crystal	space group	method	hole mass (in the ab plane) [m_e]	hole mass (along c) [m_e]
Mg$_2$AuAlSe$_4$	I$\bar{4}$2m, tetragonal	r²SCAN+rVV10	2.0	6.3